Simulation summary

amorphous Si$_{44}$O$_{66}$ (SiOₓ, x = 1.5), reaction Si-O + NH3 → Si-NH2 + H-O of one molecule with one Si-O bond, single site chosen for a low-energy product: bond length 1.63 Å, Si under attack with 4 O neighbors, departing O with 2 Si neighbors and a bond angle of 153°
functional: transition-state theory on r2SCAN+rVV10
remark: not checked against measurements; the glass is a bond-switching model; no tunnelling or back reaction
log10 of the frequency factor in s⁻¹ at 900 °C, zero-point term included: 12.2

clean GaN(10$\bar{1}$0) surface, ordered monolayer of the alcohol C10H5F17O (R-OH → RO* + H*, R = 1H,1H,2H,2H-perfluorodecyl, H* on a surface anion), 2.03 molecules/nm², 1 per cell
functional: rev-vdW-DF2
remark: this kind of calculation missed its lab check
SAM thickness (uncoated surface's top atom to molecules' top atom, H atoms excluded): 8.9 angstrom

otherwise H-passivated (110) surface of Si, gain peak (mostly the Si-H stretch of SiH bonded to three Si; the lower in wavenumber of 2 such) in the infrared difference spectrum (after less before, reacting groups only, field normal to the surface, 20 cm-1 line width) of the step GaCl3(g) → GaCl2* + Cl* (at two bonded surface atoms (bare Si and bare Si)), lateral cell size 1.3 nm²
functional: r2SCAN+rVV10
remark: the product may have lower forms
ω$_{harm}$: 2119 cm⁻¹

reaction TaH(NH2)Cp2* → TaHCp2(NH)* + H* on N-terminated ε-TaN(10-11)
functional: optB88-vdW//rev-vdW-DF2
remark: the same calculation in rev-vdW-DF2 missed its lab check; an adsorbate's ring lies on the surface, and has nearly left its metal
forward barrier E$_a$,fwd, referenced to the adsorbed reactant: 0.58 eV